DFT results

* W2MoN2 in R-3m: r²SCAN net moment 0.0 μB per atom
* BaLu$_{2}$Te$_{4}$ in C2/m, no. 12: r2SCAN+rVV10 net moment 0.0 μB per atom
* Pd$_{2}$ZnTl in I4/mcm, no. 140: r²SCAN net moment 0.0 μB per atom
* Cs$_{5}$AuAs$_{2}$ in R$\bar{3}$m, no. 166: r2SCAN+rVV10 net moment 0.0 μB per atom
* Ba$_{4}$PrBiSe$_{4}$ in I4/mmm, no. 139: PBE (remark: 4f moments left out) net moment 0.0 μB per atom
* La$_{2}$O$_{2}$(CN$_{2}$) in C2/m, no. 12: r²SCAN net moment 0.0 μB per atom
* ScCoC$_{2}$ in P4/nmm, no. 129: r2SCAN+rVV10 net moment 0.0 μB per atom
* Os$_{2}$ZrSn in Fm$\bar{3}$m, no. 225: r²SCAN net moment 0.0 μB per atom
* La$_{2}$CoVO$_{6}$ in P$\bar{1}$, no. 2: r2SCAN+U net moment 0.1 μB per atom
* Na$_{2}$GdBiTe$_{4}$ in Cccm, no. 66: r2SCAN+rVV10 net moment 0.0 μB per atom
* MoN in I4$_{1}$md, no. 109: r²SCAN net moment 0.0 μB per atom
* (PH3)(NH3) in Cm: r2SCAN+D4 net moment 0.0 μB per atom
* Cs$_{2}$Te in Fm$\bar{3}$m, no. 225: PBE net moment 0.0 μB per atom
* SiHS in P2$_{1}$/c, no. 14: r²SCAN net moment 0.0 μB per atom
* Ag2ZrS3 in P31m: HSEsol net moment 0.0 μB per atom
* NiMnFeCl6 in Pnn2: r²SCAN net moment 0.0 μB per atom
* Rb2NaCuCl6 in Fm-3m: r2SCAN+rVV10 net moment 0.0 μB per atom
* CsBiO$_{2}$ in P2$_{1}$/c, no. 14: r2SCAN+rVV10 net moment 0.0 μB per atom
* Y$_{3}$C$_{4}$S in I4/mmm, no. 139: r²SCAN net moment 0.0 μB per atom
* Ba$_{2}$Pt$_{9}$Ag$_{2}$Zn$_{6}$ in R$\bar{3}$m, no. 166: r²SCAN net moment 0.0 μB per atom
* K$_{2}$Cu$_{3}$ScO$_{6}$ in R$\bar{3}$m, no. 166: r²SCAN net moment 0.0 μB per atom
* RbKCoO$_{3}$ in Cmcm, no. 63: r2SCAN+U net moment 0.0 μB per atom
* CrMoCl$_{6}$ in Fdd2, no. 43: HSE06+D3 net moment 0.8 μB per atom
* MgCdTe2 in R3m: r²SCAN net moment 0.0 μB per atom